| Compound | Symmetry | System | Method | Isotropic hyperfine parameter A$_{iso}$ of ¹⁴N [MHz] | ¹⁴N dipolar HFCC A$_{dip}$ (A∥ = A$_{iso}$ + 2A_dip) [MHz] | ¹⁴N nuclear quadrupole coupling constant [MHz] | N↑ − N↓ in the atom's Voronoi cell [electrons] |
|---|---|---|---|---|---|---|---|
| β-Si$_{3}$N$_{4}$ | P6$_{3}$/m, no. 176 | interstitial Ta atom (Ta$_{\mathrm{i}}$), charge +2, spin 3/2, about S6 symmetry, nucleus: N with 3 Si at 1.72 to 1.74 Å, 3.28 Å from the atom with the most spin, mean of 6 alike | PBEsol on HSE06 geometries | 1.62 | 0.48 | -2.11 | 0.039 |